Computed values

Crystal  Case  Method  Remark  Mean anion displacement relative to the cations [Å]  Path-averaged effective charge of an anion [e]
Hf0.5Zr0.5O2:C (Pca2₁, C on 3.12% of cation sites)  fully relaxed, one Zr16Hf15CO64 SQS, uniform switching through the tetragonal P4_2/nmc structure  r2SCAN+rVV10  the tetragonal structure is distorted  0.546  -1.97
Hf0.5Zr0.5O2:Ge (polar orthorhombic, Pca2_1) with Ge on 3.12% of cation sites and 1.56% of O sites vacant, the vacancies uncompensated  zero stress, single Zr16Hf15GeO63 SQS, homogeneous polarization switching via Pbcm, O ions crossing the cation planes  r2SCAN+rVV10  -  0.716  -2.05
polar orthorhombic Hf0.5Zr0.5O2 (space group Pca2_1) with 3.12% of the cations replaced by La and 3.12% by Ta  unstressed, a single quasi-random Hf15Zr15LaTaO64 supercell, uniform P reversal in which polar and spacer layers trade places  r2SCAN+rVV10  -  0.568  -1.96
polar orthorhombic ZrO2 (space group Pca2_1) with 12.5% of the cations replaced by Sc and 12.5% by Ta  zero stress, single Zr24Sc4Ta4O64 SQS, homogeneous polarization switching via Pbcm, O ions crossing the cation planes  r2SCAN+rVV10  -  0.694  -2.02
polar orthorhombic (Pca21) Hf0.5Zr0.5O2 with Ce on 6.25% of the cation sites  (111) film at +1% biaxial strain, one quasi-random Hf15Zr15Ce2O64 cell, uniform polarization reversal through the tetragonal structure  r2SCAN+rVV10  -  0.540  -1.95
polar orthorhombic Hf0.5Zr0.5O2 (space group Pca2_1) with 6.25% of the cations replaced by In and 6.25% by Ta  unstressed, a single quasi-random Hf14Zr14In2Ta2O64 supercell, uniform P reversal in which polar and spacer layers trade places  r2SCAN+rVV10  -  0.571  -1.96
Pca21-phase HfO2 doped with 6.25% Y and 6.25% Sc (cation-site basis) and containing 3.12% compensating O vacancies (O-site basis)  unstressed, a single quasi-random Hf28Y2Sc2O62 supercell, uniform P reversal in which polar and spacer layers trade places  r2SCAN+rVV10  -  0.501  -1.95
wurtzite AlN with La on 8.33% of the cation sites, with the dopants filling whole columns along c  stress-free, Al44La4N48 cell, uniform polarization reversal through the layered hexagonal structure  r2SCAN+rVV10  -  1.222  -2.94
polar orthorhombic (Pca21) HfO2 with Ba on 3.12% of the cation sites and compensating vacancies on 1.56% of the O sites  ε = -3% (biaxial), (111) film, Hf31BaO63 SQS supercell, uniform P reversal, oxygen moving across the cation planes via a Pbcm structure  r2SCAN+rVV10  -  0.612  -2.05
ZrO2 in the polar orthorhombic (Pca2₁) phase with anion-site N (3.12%) and compensating vacancies on 1.56% of the O sites  homogeneous switching via polar/spacer layer exchange, stress-free Zr32O61N2 cell  r2SCAN+rVV10  -  0.547  -2.00
polar orthorhombic (Pca21) HfO2  (111) film at +1% biaxial strain, uniform polarization reversal with the polar and spacer layers swapping roles  r2SCAN+rVV10  -  0.555  -1.94
ZrO2:Ti (Pca2₁, Ti on 6.25% of cation sites)  ε = -3% (biaxial), (111) film, Zr30Ti2O64 SQS supercell, uniform P reversal, oxygen moving across the cation planes via a Pbcm structure  r2SCAN+rVV10  -  0.647  -2.01